Simulation summary

Crystal	Case	Functional	Remark	Core-level Mg 2p3/2 binding-energy shift (relative to Mg bonded to 10 C in gaseous MgCp2, after adding the adsorbate-free surface's work function) [eV]
bare RuAl(110) surface	Mg atom (bonded to 2 C, and to 2 Ru and 2 Al of the surface) of intact adsorbed MgCp2, surface coverage 1.00 nm⁻²	PBEsol ΔSCF on r2SCAN+rVV10 geometries	not checked against measurements; partly dissociated, with a bond stretched by over 18%; at best metastable, as a reacted form is lower	-1.92